Calculated properties

compound, space group, method, result
TaCu2Zn, P4mm, DFT-r2SCAN, worst-axis resistivity scaling figure of merit ρ0 × λ 9.74 ×10⁻¹⁶ Ω m²
DyCdGa, P6̄2m, DFT-r2SCAN, worst-axis resistivity scaling figure of merit ρ0 × λ 145 ×10⁻¹⁶ Ω m²
Ca₂Pd₃PtAl₄, P4̄m2, DFT-r2SCAN, worst-axis resistivity scaling figure of merit ρ0 × λ 21.8 ×10⁻¹⁶ Ω m²
ZrTi2NiPd3As4, Pm, DFT-r2SCAN, worst-axis resistivity scaling figure of merit ρ0 × λ 163 ×10⁻¹⁶ Ω m²
Y₃RuZn₂, P4/mmm, DFT-r2SCAN, worst-axis resistivity scaling figure of merit ρ0 × λ 14.2 ×10⁻¹⁶ Ω m²
V₄ZnAl, P4/mmm, DFT-r2SCAN, worst-axis resistivity scaling figure of merit ρ0 × λ 138 ×10⁻¹⁶ Ω m²
BaCa3Pt, P-1, r2SCAN+rVV10, worst-axis resistivity scaling figure of merit ρ0 × λ 45.1 ×10⁻¹⁶ Ω m²
Sc6RuCu5, Cmmm, DFT-r2SCAN, worst-axis resistivity scaling figure of merit ρ0 × λ 12.2 ×10⁻¹⁶ Ω m²
Hf₄CoP, P4/mcc, DFT-r2SCAN, worst-axis resistivity scaling figure of merit ρ0 × λ 24.2 ×10⁻¹⁶ Ω m²
FePdAu, Cmcm, DFT-r2SCAN, worst-axis resistivity scaling figure of merit ρ0 × λ 14.3 ×10⁻¹⁶ Ω m²; transport spin polarization 63 %
BaSrAuGa, Amm2, DFT-r2SCAN, worst-axis resistivity scaling figure of merit ρ0 × λ 48.0 ×10⁻¹⁶ Ω m²
ScHfC, Pmmn, DFT-r2SCAN, worst-axis resistivity scaling figure of merit ρ0 × λ 22.8 ×10⁻¹⁶ Ω m²